First-principles data

Within GGA-PBE, LiPbF3 (R3c) is found to have a magnetic moment of 0.00 Bohr magnetons per atom.
Within r²SCAN, LuRhIn5 (P4/mmm) is found to have a magnetic moment of 0.00 Bohr magnetons per atom.
Ba2MgSb2 (Ibam) was studied in r2SCAN+rVV10, where its magnetic moment equals 0.00 Bohr magnetons per atom.
Within GGA-PBE, LiI (Fddd) is found to have a magnetic moment of 0.00 Bohr magnetons per atom.
Within r2SCAN+rVV10, Li3CrCl6 (C2/m) (remark: the magnetic order is undecided) is found to have a magnetic moment of 0.00 Bohr magnetons per atom.
Within r2SCAN+U, NiWO4 (I4_1md) (remark: the magnetic order is undecided) is found to have a magnetic moment of 0.33 Bohr magnetons per atom.
AgGaB4S8 (P-4) was studied in r²SCAN, where its magnetic moment equals 0.00 Bohr magnetons per atom.
Na5Hg3 (I4/mcm) was studied in GGA-PBE, where its magnetic moment equals 0.00 Bohr magnetons per atom.
Pa2Ru2Sn (I4/mmm) was studied in r²SCAN, where its magnetic moment equals 0.00 Bohr magnetons per atom.
BaTcSi (P4/nmm) was studied in optB86b-vdW, where its magnetic moment equals 0.00 Bohr magnetons per atom.
Within GGA-PBE, LiB6S3 (R-3) is found to have a magnetic moment of 0.00 Bohr magnetons per atom.
Within r2SCAN+rVV10, SrThI6 (P-31c) is found to have a magnetic moment of 0.00 Bohr magnetons per atom.
Within r²SCAN, TiPd2Zn (I4/mmm) is found to have a magnetic moment of 0.00 Bohr magnetons per atom.
CaMg2AlN3 (P6_3mc) was studied in r²SCAN, where its magnetic moment equals 0.00 Bohr magnetons per atom.
Within r²SCAN, hexagonal CoNiP is found to have a magnetic moment of 0.00 Bohr magnetons per atom.
Within r²SCAN, Sc6OsTe2 (P-62m) is found to have a magnetic moment of 0.00 Bohr magnetons per atom.
Within r2SCAN+rVV10, Zr4SiTe2Cl2 (I4/mmm) (remark: the magnetic order is undecided) is found to have a magnetic moment of 0.25 Bohr magnetons per atom.
Within r2SCAN+U, CrV5O6 (R-3m) is found to have a magnetic moment of 0.00 Bohr magnetons per atom.
LiCrS2 (P-3m1) was studied in GGA-PBEsol, where its magnetic moment equals 0.00 Bohr magnetons per atom.
Within r²SCAN, Au2BeGa2 (P3m1) is found to have a magnetic moment of 0.00 Bohr magnetons per atom.
Hg3B4O8 (P-1) was studied in r2SCAN+rVV10, where its magnetic moment equals 0.00 Bohr magnetons per atom.
Ag2WO4 (Pbam) was studied in r2SCAN+rVV10, where its magnetic moment equals 0.00 Bohr magnetons per atom.
Within r²SCAN, LiTiCu2 (Fm-3m) is found to have a magnetic moment of 0.00 Bohr magnetons per atom.
Ba2Bi3F13 (I4mm) was studied in r²SCAN, where its magnetic moment equals 0.00 Bohr magnetons per atom.